DFT results

F2Ni2O3Se (Pnma) by r2SCAN+U → heat of formation -1.58 eV atom⁻¹
Ca5MgGa4 (P4/mmm) by r²SCAN → heat of formation -0.40 eV atom⁻¹
γ-SeO2 (Pmc21) by r2SCAN+rVV10 → heat of formation -0.75 eV atom⁻¹ [observed: SeO2 (P42/mbc): formation enthalpy = -225.67 kJ/mol (298 K)]
Ga4Ir3Pt (P4/mmm) by r²SCAN → heat of formation -0.46 eV atom⁻¹
full-Heusler Co2CrGa by r²SCAN → heat of formation -0.06 eV atom⁻¹
AuBaSr (C2/m) by r2SCAN+rVV10 → heat of formation -0.50 eV atom⁻¹
Ni5ZnS (P4/mmm) by r²SCAN → heat of formation -0.22 eV atom⁻¹
Li4Se8Sn3 (R-3m) by r²SCAN → heat of formation -0.82 eV atom⁻¹